Calculated properties

Task: estimate the DFT (r2SCAN) result for Ni-site Al (Al_Ni) (site 1 of 2) in CoNi2Pt3Si6 (P4mm) (substitution level 1/8).
Answer: ΔE_sub 2.12 eV